Calculated properties

1. CH₂O₂F₂·HF (P2₁): BSE on r2SCAN C K-edge XLD 29.30 Mb, redshift of the first carbon K-edge peak from the conduction band onset by the Bethe-Salpeter equation 4.7 eV
2. CO2 (R-3m): BSE on r2SCAN C K-edge XLD 26.30 Mb, redshift of the first carbon K-edge peak from the conduction band onset by the Bethe-Salpeter equation 7.6 eV